First-principles data

| formula | symmetry | case | theory | remark | result |
|---|---|---|---|---|---|
| monoclinic Ce3ZrO8 | C2/m | - | DFT-r2SCAN | doubtful | directionally averaged hole effective mass (harmonic mean) 1.793 m_0 |
| tetragonal Na2CaH2Cl2 | P4/mmm | - | r²SCAN+D3(BJ) | - | directionally averaged hole effective mass (harmonic mean) 1.180 m_0 |
| monoclinic Hf2Ti3O10 | C2/m | - | DFT-PBEsol | - | directionally averaged hole effective mass (harmonic mean) 0.738 m_0 |
| monoclinic SnMoO5 | P2_1/m | +0.8% biaxial strain in the (001) plane | rev-vdW-DF2 | doubtful | directionally averaged hole effective mass (harmonic mean) 3.079 m_0 |
| trigonal InAl7N8 | P3m1 | -2% biaxial strain in the (10-10) plane | DFT-PBEsol | - | directionally averaged hole effective mass (harmonic mean) 0.811 m_0; average of the two in-plane principal stresses (tension taken as positive) -7.726 GPa |
| tetragonal MgGeO3 | P4mm | at 1.5 GPa | DFT (LDA) | doubtful | directionally averaged hole effective mass (harmonic mean) 1.129 m_0 |
| Li2NbBiO6 | R-3 | +0.75% uniaxial strain along [0001] | DFT-PBEsol | - | directionally averaged hole effective mass (harmonic mean) 2.047 m_0; ΔE vs. the undeformed cell 0.251 meV/atom; axial stress under uniaxial loading (tensile positive) 1.111 GPa |
| GeSc4Te7 | P-3m1 | - | r²SCAN+rVV10 | - | directionally averaged hole effective mass (harmonic mean) 0.444 m_0; GH 20.49 GPa; polycrystalline Young's modulus (Hill) 50.67 GPa; elastic stiffness c11 79.13 GPa; elastic stiffness c12 19.52 GPa |
| orthorhombic PbAl2HfO6 | Imm2 | - | mBJ | - | directionally averaged hole effective mass (harmonic mean) 1.465 m_0 |
| orthorhombic ScIn2GaN4 | Cmmm | +2.4% biaxial strain in the (001) plane | DFT-PBE | doubtful: the gap is so narrow that the bands may be inverted | directionally averaged hole effective mass (harmonic mean) 0.468 m_0 |
| monoclinic Cu3In2AlO6 | C2/m | +4.5% biaxial strain in the (010) plane | DFT-PBE | doubtful | directionally averaged hole effective mass (harmonic mean) 1.320 m_0 |
| monoclinic GeSi2N4 | P2_1/m | +0.8% uniaxial strain along [001] | GFN1-xTB (tight binding) | - | directionally averaged hole effective mass (harmonic mean) 2.126 m_0; ΔE vs. the undeformed cell 0.496 meV/atom; axial stress under uniaxial loading (tensile positive) 1.684 GPa |